Calculated properties

Task: estimate the G0W0@r2SCAN + r2SCAN relaxation energies result for interstitial N in monoclinic ZrO2 in P21/c (remark: a lower state may be missing; the host's gap may be too narrow; not converged with the cell's size; not checked against measurements).
Answer: ε(+3/+2) − Ev 0.92 eV and ε(+2/+1) − Ev 1.91 eV

Q: What does HSE06 give for Li on Hf's site in monoclinic HfO2 in P21/c (net spin 0 μB at charge -1 and 1 μB at charge -2, in a metastable form at charge -2) (remark: one charge is never the lowest (negative U))?
A: The ε(−1/−2) − Ev is 2.08 eV and the Ec − ε(−1/−2) is 3.64 eV.

Task: estimate the DD-r2SCAN result for an Oᵢ center in β-Si₃N₄ (ground-state structure at each charge state q) (remark: a doubtful state; not checked against measurements).
Answer: ε(0/−2) − Ev 2.96 eV, shift per unit pressure of the (0/-2) defect level measured from the valence band edge, ET − EV 4 meV/GPa and pressure coefficient of EC − ε(0/-2) 10 meV/GPa

Task: estimate the HSE06 result for O on C's site in 4H-SiC in P63mc (on the hexagonal site of C, net spin 0 μB at charge +2 and 1 μB at charge +1).
Answer: ε(+2/+1) − Ev 2.13 eV and Ec − ε(+2/+1) 1.01 eV

Task: estimate the DD-r2SCAN result for a Ptᵢ center in Si-I (ground-state structure at each charge state q).
Answer: ε(+1/0) − Ev 0.03 eV, shift per unit pressure of the (+1/0) defect level measured from the valence band edge, ET − EV -6 meV/GPa and pressure coefficient of EC − ε(+1/0) -11 meV/GPa

Task: estimate the rev-vdW-DF2 result for substrate-free 1L 2H-WSe₂ with one I adatom (remark: such values missed their lab check).
Answer: ε(+1/0) − Ev -0.39 eV, Ec − ε(+1/0) 1.99 eV, (+1/0) transition level referenced to vacuum -5.71 eV, ε(0/−1) − Ev 0.73 eV, Ec − ε(0/−1) 0.87 eV and (0/-1) transition level referenced to vacuum -4.59 eV

Q: What does DD-r2SCAN give for the (Cl_{O}–C_{O}) defect complex in beta-Ga₂O₃ in No. 12 (ground-state structure at each charge state q) (remark: its two charges lie on unlike sites or axes; not checked against measurements)?
A: The ε(+1/−1) − Ev is 3.95 eV, the shift per unit pressure of the (+1/-1) defect level measured from the valence band edge, ET − EV is 13 meV/GPa and the pressure coefficient of EC − ε(+1/-1) is 31 meV/GPa.

Q: What does r2SCAN+rVV10 + spin-orbit coupling give for N_S in freestanding 1L WS₂ (2H phase, biaxial strain ε = −2%) (remark: such values missed their lab check)?
A: The ε(0/−1) − Ev is 0.58 eV, the Ec − ε(0/−1) is 1.19 eV and the (0/-1) transition level referenced to vacuum is -5.08 eV.

Task: estimate the HSE06 result for a C_{Al} center in AlSb in No. 216 (remark: spin-orbit coupling matters here, and is left out; this method missed its lab check).
Answer: ε(+1/0) − Ev 0.73 eV, Ec − ε(+1/0) 1.03 eV, ε(0/−1) − Ev 1.10 eV and Ec − ε(0/−1) 0.66 eV

Task: estimate the dielectric-dependent range-separated hybrid r2SCAN result for P_B in free-standing monolayer h-BN (remark: such values missed their lab check).
Answer: ε(+1/0) − Ev 1.83 eV and (+1/0) transition level referenced to vacuum -6.02 eV

Q: What does G0W0@r2SCAN + r2SCAN relaxation energies give for As on F's site in rhombohedral YOF in R-3m (remark: an unsure finite-size correction; the host's gap may be too narrow; not converged with the cell's size; not checked against measurements)?
A: The ε(+4/+2) − Ev is 3.13 eV.

Q: What does r2SCAN+rVV10 + spin-orbit coupling give for the intralayer Mo interstitial in freestanding monolayer 2H-MoS₂ under 2% biaxial compressive strain (remark: the same atoms are lower as another defect; such values missed their lab check)?
A: The ε(+1/0) − Ev is 0.05 eV, the Ec − ε(+1/0) is 1.87 eV, the (+1/0) transition level referenced to vacuum is -5.98 eV, the ε(0/−1) − Ev is 1.99 eV, the Ec − ε(0/−1) is -0.06 eV and the (0/-1) transition level referenced to vacuum is -4.04 eV.

Task: estimate the HSE06 result for the (Oᵢ–Oᵢ) defect complex in cubic Y₂O₃ in No. 206 (ground-state structure at each charge state q) (remark: not checked against measurements).
Answer: ε(+1/0) − Ev 0.88 eV, shift per unit pressure of the (+1/0) defect level measured from the valence band edge, ET − EV -17 meV/GPa and pressure coefficient of EC − ε(+1/0) 46 meV/GPa

Q: What does G0W0@r2SCAN + r2SCAN+rVV10 relaxation energies give for an As_{Cd} center in wurtzite CdS (remark: not converged with the cell's size; not checked against measurements)?
A: The ε(+1/0) − Ev is 2.18 eV.

Q: What does DD-RSH-CAM give for a Gd_{Ta} center in B-Ta₂O₅ (remark: 4f levels left out)?
A: The ε(0/−1) − Ev is 1.66 eV, the Ec − ε(0/−1) is 3.99 eV, the ε(−1/−2) − Ev is 2.07 eV and the Ec − ε(−1/−2) is 3.58 eV.

Q: What does rev-vdW-DF2 give for free-standing GaSe monolayer with an Bi adatom (remark: such values missed their lab check)?
A: The ε(+2/+1) − Ev is -0.63 eV, the Ec − ε(+2/+1) is 2.50 eV, the (+2/+1) transition level referenced to vacuum is -6.65 eV, the ε(+1/0) − Ev is 0.85 eV, the Ec − ε(+1/0) is 1.01 eV and the (+1/0) transition level referenced to vacuum is -5.17 eV.